Si, sulfur-aluminum pair (SSi–AlSi), charge 0, spin 1/2, about Cs symmetry, nucleus: Si with 4 Si at 2.35 to 2.36 Å, 3.65 Å from the atom with the most spin, mean of 2 alike
functional: PBEsol on HSE06 geometries
Voronoi spin population of the atom: 0.024 electrons